Calculated properties

| Crystal | Symmetry | Case | Theory | Remark | Enthalpy of formation [eV per atom] |
|---|---|---|---|---|---|
| GeZr2SiO8 | Cmm2 | - | PBE | - | -2.6 |
| lanthanum nickel silicide LaNiSi | I4$_{1}$md | - | PBE | - | -0.7 |
| lead zirconium hafnium oxide Pb$_{3}$ZrHf$_{2}$O$_{9}$ | P4/mmm | - | PBE | doubtful: it includes the strain energy of another functional's geometry | -2.4 |
| Mn-Ni-Al compound MnNi$_{6}$Al | P4/mmm | - | PBE | - | -0.3 |
| zirconium nickel silicide Zr$_{3}$NiSi$_{4}$ | Pm | - | PBEsol | - | -0.7 |
| Na$_{2}$KSbBr$_{6}$ | P4/m | - | PBEsol | doubtful: it includes the strain energy of another functional's geometry | -1.2 |
| TaSiC$_{2}$ | R3m | - | PW91 | doubtful: it includes the strain energy of another functional's geometry | 0.1 |
| magnesium cadmium zinc oxide Mg$_{2}$CdZnO$_{4}$ | Cm | - | MACE-MPA-0 (machine-learned potential) | - | -2.0 |
| monoclinic GaVC2 | Cm | - | PBEsol | - | 0.4 |
| TiMo7 | Im-3m | - | SevenNet-0 (machine-learned potential) | - | -0.1 |
| cubic SrSnO3 | Pm-3m | - | SevenNet-l3i5 (machine-learned potential) | - | -2.2 |
| ReMoS$_{2}$Se$_{2}$ | - | sheet | PET-OMat-S (machine-learned potential) | - | -0.5 |
| hafnium zirconium selenide HfZr$_{3}$Se$_{8}$ | P4/mmm | - | MACE-MPA-0 (machine-learned potential) | - | -1.0 |
| Cd-Pt-In-Pb compound CdPtInPb | F$\bar{4}$3m | - | PBEsol | - | 0.1 |
| Cd$_{3}$SeTe$_{2}$ | P$\bar{3}$m1 | - | PBEsol | doubtful: it includes the strain energy of another functional's geometry | -0.3 |
| yttrium copper germanide YCu$_{2}$Ge$_{2}$ | I4/mmm | - | SCAN | doubtful: it includes the strain energy of another functional's geometry | -0.6 |
| yttrium manganese boride Y$_{3}$Mn$_{13}$B$_{2}$ | C222 | - | PBE | - | 0.0 |
| Ca3LaTa3O12 | R3m | - | PBEsol | - | -3.1 |
| MgSiCSe | R3m | - | MACE-MPA-0 (machine-learned potential) | - | 0.1 |
| FePS$_{3}$ | C2/m | - | rev-vdW-DF2 | not the ground state | -0.3 |
| Ag-Cu-Sn compound Ag$_{2}$CuSn | P3m1 | - | SevenNet-0 (machine-learned potential) | - | 0.1 |
| RuCo2Si6 | I4/mmm | - | PBEsol | - | -0.5 |
| Li3La | P4/mmm | - | r2SCAN | - | 0.3 |
| Hf$_{2}$AlRbS$_{5}$O | Amm2 | - | PBE | - | -1.5 |